Simulation summary

rhombohedral CdAl₄Sb₄S (#160) by r²SCAN+rVV10 => magnetic moment 0.00 μB/atom
triclinic KGeH₂ (#1) by DFT-r2SCAN => magnetic moment 0.00 μB/atom